First-principles data

PBEsol+DMFT at 600 K, paramagnetic run on TiCr2La2BaO9 in P-3m1, double counting: following, kelvin: 600 finished: maximum persistent local moment μ_loc (one Cartesian component, paramagnetic DMFT) = 2.9 Bohr magnetons, maximum instantaneous local moment along a single axis (DMFT) = 3.01 Bohr magnetons
PBEsol+DMFT at 600 K, paramagnetic run on K3CoF6 (potassium hexafluorocobaltate(III)) in I4/m, double counting: following, kelvin: 600 finished: maximum persistent local moment μ_loc (one Cartesian component, paramagnetic DMFT) = 3.8 Bohr magnetons, maximum instantaneous local moment along a single axis (DMFT) = 3.82 Bohr magnetons
PBEsol+DMFT at 600 K, paramagnetic run on KLaVO4 in P4/nmm, double counting: following, kelvin: 600 finished: maximum persistent local moment μ_loc (one Cartesian component, paramagnetic DMFT) = 1.0 Bohr magnetons, maximum instantaneous local moment along a single axis (DMFT) = 1.56 Bohr magnetons
PBEsol+DMFT at 600 K, paramagnetic run on Cu2Li2TeO6 in C2/m, double counting: following, kelvin: 600 finished: maximum persistent local moment μ_loc (one Cartesian component, paramagnetic DMFT) = 0.9 Bohr magnetons, maximum instantaneous local moment along a single axis (DMFT) = 0.95 Bohr magnetons
PBEsol+DMFT at 600 K with U = 10.3 eV, paramagnetic run on Ca2CuO3 (dicalcium cuprate) in Pmmm, u: 10.3, double counting: following, kelvin: 600 finished: maximum persistent local moment μ_loc (one Cartesian component, paramagnetic DMFT) = 0.8 Bohr magnetons, maximum instantaneous local moment along a single axis (DMFT) = 0.91 Bohr magnetons
PBEsol+DMFT at 600 K with a fixed double counting, paramagnetic run on NbFeCl6 in C2, double counting: fixed, kelvin: 600 finished: maximum persistent local moment μ_loc (one Cartesian component, paramagnetic DMFT) = 3.7 Bohr magnetons, maximum instantaneous local moment along a single axis (DMFT) = 3.71 Bohr magnetons
PBEsol+DMFT at 600 K, paramagnetic run on Na3CrF6 (sodium hexafluorochromate(III)) in R3, double counting: following, kelvin: 600 finished: maximum persistent local moment μ_loc (one Cartesian component, paramagnetic DMFT) = 2.9 Bohr magnetons, maximum instantaneous local moment along a single axis (DMFT) = 3.01 Bohr magnetons
PBEsol+DMFT at 600 K, paramagnetic run on CrBeCl4 in I4/mcm, double counting: following, kelvin: 600 finished: maximum persistent local moment μ_loc (one Cartesian component, paramagnetic DMFT) = 4.0 Bohr magnetons, maximum instantaneous local moment along a single axis (DMFT) = 4.04 Bohr magnetons
PBEsol+DMFT at 600 K, paramagnetic run on VMnO3 in Im-3, double counting: following, kelvin: 600 finished: maximum persistent local moment μ_loc (one Cartesian component, paramagnetic DMFT) = 4.9 Bohr magnetons, maximum instantaneous local moment along a single axis (DMFT) = 4.92 Bohr magnetons
PBEsol+DMFT at 1200 K, paramagnetic run on VNaCs2Cl6 in Fm-3m, double counting: following, kelvin: 1200 finished: maximum persistent local moment μ_loc (one Cartesian component, paramagnetic DMFT) = 2.0 Bohr magnetons, maximum instantaneous local moment along a single axis (DMFT) = 2.23 Bohr magnetons
PBEsol+DMFT at 600 K with U = 9.1 eV, paramagnetic run on AlMnF5 in Cmcm, u: 9.1, double counting: following, kelvin: 600 finished: maximum persistent local moment μ_loc (one Cartesian component, paramagnetic DMFT) = 4.9 Bohr magnetons, maximum instantaneous local moment along a single axis (DMFT) = 4.94 Bohr magnetons
PBEsol+DMFT at 600 K, paramagnetic run on Ag3K5F12 in R-3, double counting: following, kelvin: 600 finished: maximum persistent local moment μ_loc (one Cartesian component, paramagnetic DMFT) = 1.8 Bohr magnetons, maximum instantaneous local moment along a single axis (DMFT) = 1.88 Bohr magnetons
PBEsol+DMFT at 600 K with a fixed double counting, paramagnetic run on VCrO3 in R-3, double counting: fixed, kelvin: 600 finished: maximum persistent local moment μ_loc (one Cartesian component, paramagnetic DMFT) = 2.9 Bohr magnetons, maximum instantaneous local moment along a single axis (DMFT) = 3.06 Bohr magnetons
PBEsol+DMFT at 600 K, paramagnetic run on Cu3Sr2O5 in Cmmm, double counting: following, kelvin: 600 finished: maximum persistent local moment μ_loc (one Cartesian component, paramagnetic DMFT) = 0.4 Bohr magnetons, maximum instantaneous local moment along a single axis (DMFT) = 0.91 Bohr magnetons
PBEsol+DMFT at 600 K with a fixed double counting, paramagnetic run on Li2CrO3 in C2/c, double counting: fixed, kelvin: 600 finished: maximum persistent local moment μ_loc (one Cartesian component, paramagnetic DMFT) = 1.9 Bohr magnetons, maximum instantaneous local moment along a single axis (DMFT) = 2.33 Bohr magnetons
PBEsol+DMFT at 600 K with a fixed double counting, paramagnetic run on RuFe3La4O12 in P-1, double counting: fixed, kelvin: 600 finished: maximum persistent local moment μ_loc (one Cartesian component, paramagnetic DMFT) = 3.8 Bohr magnetons, maximum instantaneous local moment along a single axis (DMFT) = 3.93 Bohr magnetons